Simulation summary

Calculations on the reaction O-Ni(dmap)* + H2O → O-Ni(OH)* + Hdmap (co-reactant's ligand exchange; following O-H* + Ni(dmap)2 → O-Ni(dmap)* + Hdmap; the grafted Ni is bonded to one O of the surface; dmap = 1-dimethylamino-2-propoxo) on α-cristobalite SiO2(101) surface with a single-silanol density of 4.9 nm⁻² (1.63 nm² cell) with ωB97M-V//r2SCAN+rVV10 (remark: r2SCAN+rVV10 missed its lab check on barriers; a higher saddle may lie on the way; the reference surface isn't in its lowest form; the reference surface relaxed to a lower form) yield an activation barrier (from the adsorbed state) of 0.50 eV, a transition-state energy (relative to the separated reactants) of -0.25 eV, a reverse barrier (from the adsorbed products) of 0.11 eV and an overall barrier (largest rise from any state to a later one, desorption included) of 2.00 eV. With HSE06-D3(BJ)//r2SCAN+rVV10 with a ωB97M-V cluster correction, we obtain for the etch step CF3(g) → CF3 (on the site's neighbour Si), with none of the surface's bonds parted (the first reaction of CF3• near the Si-Si back bond of (*Si)2(*SiF)SiF) on F-terminated Si(100)-(2×1) (one F per dimer atom) (1.18 nm² cell) (remark: r2SCAN+rVV10 missed its lab check on barriers; another bond may react more easily; semilocal DFT tends to lower or remove radicals' barriers) an activation barrier (from the adsorbed state) of 0.48 eV, a transition-state energy (relative to the separated reactants) of 0.29 eV, a reverse barrier of 0.35 eV and an overall barrier (largest rise from any state to a later one) of 0.48 eV.